Simulation summary

Formula  System  Functional  Remark  Si 2p3/2 binding energy (referenced to the vacuum level of the adsorbate-free surface, calibrated to one measured line) [eV]  ΔEB(Si 2p3/2) relative to the substrate line [eV]
clean (0001) surface of β-Si3N4  Si atom (in C2H8NSi; bonded to 2 H and N, and to N of the surface) of reacted SiH3(NMe2) (split into C2H8NSi (on N and Si) and H (on Si)), at a coverage of 0.67/nm²  PBEsol ΔSCF on r2SCAN+rVV10 geometries  its lab check passed, but had no case like this; the surface is metastable, as it has a lower form; other products may be lower  107.35  0.62